Calculations on O at an interstitial site in 4H-silicon carbide with r2SCAN with HSE06 band edges (remark: further charges may be stable) yield a transition level above valence band (0/-2) of 2.48 eV and a transition level below conduction band (0/-2) of 0.66 eV.
Calculations on H at an interstitial site in α-lithia with r2SCAN with HSE06 band edges yield a transition level above valence band (+1/-1) of 3.70 eV and a transition level below conduction band (+1/-1) of 2.96 eV.
Calculations on a vacant Ba site in BaGeOF₄ in Pbcm with DFT-HSE06 yield a transition level above valence band (+2/-1) of 1.04 eV, a transition level below conduction band (+2/-1) of 5.24 eV, a transition level above valence band (-1/-2) of 1.34 eV and a transition level below conduction band (-1/-2) of 4.94 eV.
With DFT-HSE06, we obtain for a vacant O site in Ca₂Al₂Hf₂O₉ (calcium aluminum hafnium oxide) in Pbcn (8d site (0.01, 0.23, 0.93)) (remark: further charges may be stable) a transition level above valence band (+2/0) of 3.94 eV, a transition level below conduction band (+2/0) of 2.91 eV, a transition level above valence band (0/-1) of 6.24 eV, a transition level below conduction band (0/-1) of 0.61 eV, a transition level above valence band (-1/-2) of 6.27 eV and a transition level below conduction band (-1/-2) of 0.57 eV.